Computed values

| Crystal | Symmetry | Case | Method | Remark | Result |
|---|---|---|---|---|---|
| originally bare monoclinic HfO₂(-111) to which HCl has been added at 0.8 per nm² | - | recoil ejection of Cl from the surface, individual trajectory of chlorine recoiling perpendicularly outward from the very top of the slab, initial kinetic energy 6.194 eV, 3 Cl–Hf bonds to the surface, 0 K, 1.31 nm² cell | r²SCAN molecular dynamics | - | surface-normal KE of Cl (t = 8.8 fs) 5.64 eV; surface-normal KE of Cl (t = 19.3 fs) 4.68 eV; surface-normal KE of Cl (t = 29.8 fs) 3.94 eV; surface-normal KE of Cl (t = 40.3 fs) 3.41 eV; surface-normal KE of Cl (t = 52.3 fs) 2.99 eV |
| rearranged form of amorphous SiO2 with OH | - | recoil ejection of Si from the surface, kick along the outward normal to the Si atom and not to its ligands, which has 4 Si-O bonds to the surface or its ligands and lies 2.57 Å below the highest atom, 1.45 nm² cell at 0 K | r²SCAN molecular dynamics | not checked against measurements; it passes close to another atom; a learned potential made the glass | threshold kick energy for the Si to escape as Si(OH) 29.3 eV |
| diamond cubic Si | Fd-3m | F in an interstitial position neighboring Bi at a substitutional site (Fᵢ–Bi_Si), lowest-energy structure taken separately for each charge | HSE | the pair may not be bound | trap level E_t − E_v (0/2+) 0.13 eV; pressure derivative of the (+2/0) level position above the valence-band maximum -20 meV/GPa; d[E_C − ε(+2/0)]/dP 2 meV/GPa |
| Hf₂Si₂O₅N₂ in the amorphous state | - | reaction Si-O + NH3 → Si-NH2 + H-O of one molecule with one Si-O bond, one 1.61 Å Si–O bond chosen for a low transition state, attacked Si bonded to 3 O and 1 N, leaving O bonded to 1 Si and 1 Hf at 166° to the bond | PBE0-D3(BJ) on r²SCAN+rVV10 geometries | barely checked against measurements; a learned potential made the glass; other bonds change too; probably about 0.2 eV too low, to judge by coupled cluster on molecules; the search is unsure in glasses with a metal; the highest of 2 saddles; includes the molecule's move from another atom, where it may react more easily; the attacked bond doesn't fully break; a higher saddle may lie on the way | activation barrier ΔE‡ referenced to the molecule's most stable precursor state at the bond 1.25 eV |
| reaction Ru(dmpd)2* + O* → Ru(CH3C(CH)CHC(CH2)CH3)(dmpd)* + OH* on Ru(0001) precovered with 7.5 O per nm² | - | 1.59 nm² cell, dmpd: 2,4-dimethylpentadienyl | optB88-vdW//rev-vdW-DF2 | the same calculation in rev-vdW-DF2 missed its lab check on clean surfaces' barriers | activation energy relative to the separately adsorbed reactants 1.33 eV |
| clean β-Si₃N₄(10-10) slab | - | surface Si atom (bonded to 3 N, and to O of the adsorbate; 0.3 Å above the adsorbate-free surface's top heavy atom) beside intact adsorbed EtOH, adsorbed at a surface density of 0.76 × 10¹⁴ per cm² | HSE06 ΔSCF on r²SCAN+rVV10 geometries | its lab check passed, but had no case like this; a bond of the surface opens | binding energy E_b of the silicon 2p3/2 level with respect to the vacuum level of the surface without adsorbates (calibrated to one measured line) 108.47 eV; Si 2p3/2 binding energy shift relative to the substrate peak 1.03 eV |
| alpha-Ge | - | Co at a substitutional site (CoGe), at the measured lattice, charge 0, spin 1/2, about C3v symmetry, nucleus: Ge with 4 Ge at 2.45 to 2.47 Å, 3.97 Å from the atom with the most spin, mean of 6 alike | DD-PBE0 on HSE06 geometries | may be spin-contaminated | integrated spin magnetization in the atom's Voronoi volume -0.012 electrons |
| HF/H₃O⁺ cleavage of the Si–H bond of the silicon model cluster Si(SiH₃)F₂–H in water | - | 3 additional explicit water molecules, 1 M preassociated etchant, associative pathway | B3LYP-D4/C-PCM | this method missed its lab check | G(top) − G(bottom) at 25 °C for the two points that set the ωB97M-V barrier 80.2 kJ/mol |
| NH₃-assisted hydrolysis of the Si–Ge bond in the SiGe cluster model Si(GeH₃)₂(OH)-GeH₃ in aqueous solution | - | 3 additional explicit water molecules, 1 M etchant, direct pathway without adduct formation | ωB97M-V/C-PCM//B3LYP-D4 | this method missed its lab check; ωB97M-V's barriers for Ge and SiGe are far above those from measured etch rates | Gibbs free energy barrier at 25 °C (largest rise from the reactants or any preceding minimum) 54.2 kJ/mol; log₁₀(k_TST/s⁻¹) per bond (25 °C, [etchant] = 1 M) 3.3 |
| HCOO adsorbed on Mo(321) precovered with 1.8 acac per nm² | - | 1.67 nm² cell, acac: acetylacetonate | optB88-vdW//rev-vdW-DF2 | the same calculation in rev-vdW-DF2 missed its lab check on clean surfaces; the layer has a lower arrangement that the search missed; the clean surface's cell may differ in width | change in adsorption energy relative to the clean surface (positive = weaker binding) -0.01 eV |
| baddeleyite (ZrO₂) | - | Rh at the Zr position (RhZr), charge 0, spin 1/2, about C1 symmetry, nucleus: Rh with 6 O at 1.90 to 2.21 Å, part of the defect and with the most spin | HSE | transition-metal guests' couplings missed their lab check; the orbital term is left out, and may be large | isotropic ¹⁰³Rh hyperfine coupling a 42.6 MHz; anisotropic ¹⁰³Rh hyperfine constant b (A∥ = a + 2b) 23.9 MHz |
| bare (10-10) surface of GaN | - | etch step *Ga + *NH2 + HBr(g) → *Ga-Br + NH3(g) (HBr turning NH2 into NH3; once the site has reacted with 2 HBr), cell area 0.99 nm² | r²SCAN+rVV10 | - | change in supercell dipole along the outward surface normal, from the pre-reaction surface to the post-reaction surface free of gaseous products -0.04 e Å |
| amorphous In-Ga-Zn-O (In:Ga:Zn = 4:1:1) | - | O atom (neighbours Ga at 1.85 Å (which has 4 O), Zn at 2.00 Å (5 O), In at 2.24 Å (5 O); 2.35 Å from the defect) at an O vacancy with one H 4.0 Å away (charge 0; as H on metal; the missing O was bonded to 3 In and 1 Ga; the metals nearest to the vacant site are In at 1.8 Å, In at 1.9 Å, In at 2.5 Å, In at 3.3 Å and In at 3.4 Å) | HSE06 on r²SCAN geometries | a learned potential made the glass; it may ionize in a larger cell; this form is never the stable one in HSE06 | integrated s spin density within the atom's PAW sphere 0.007 electrons; p-electron spin moment of the atom within its PAW sphere 0.060 electrons |
| a-InGaO (In:Ga = 2:1) | - | O atom (neighbours Ga at 1.88 Å (which has 4 O), In at 2.11 Å (3 O), In at 2.23 Å (6 O), In at 2.47 Å (6 O); 3.99 Å from the defect) at an O vacancy holding one H (charge 0; as H on metal; the missing O was bonded to 2 In and 2 Ga; nearest metals Ga at 1.9 Å, Ga at 2.1 Å, In at 2.2 Å, In at 2.6 Å and Ga at 3.4 Å) | r²SCAN | a learned potential made the glass; the structure isn't a minimum in HSE06; it may ionize in a larger cell; this form is never the stable one in HSE06 | integrated s spin density within the atom's PAW sphere 0.005 electrons; p-electron spin moment of the atom within its PAW sphere 0.043 electrons |
| α-Al₂O₃ | R-3c | Ni at the Al position (NiAl), net spin moment: 1 μB for charge 0, 2 μB for charge -1 | HISS | - | configuration coordinate displacement ΔQ for the 0/-1 transition 1.47 amu^½ Å; largest atom displacement on changing charge state, 0/-1 0.13 angstrom |
| rhombohedral perovskite LaAlO₃ | - | vacant Al site neighboring Hf at the Al position (VAl–HfAl), lowest-energy structure taken separately for each charge | r²SCAN | rough, as the host's stress is far from linear; not checked against measurements | lowest of the three principal elastic dipole components, charge -2, Fermi level pinned to the VBM (positive = lattice dilation) 27.8 eV; intermediate principal value of the elastic dipole tensor (positive = expansive) for charge state -2, Fermi level at the VBM 28.7 eV; maximum principal elastic dipole, charge -2, E_F − E_VBM = 0 (positive for expansion) 30.8 eV |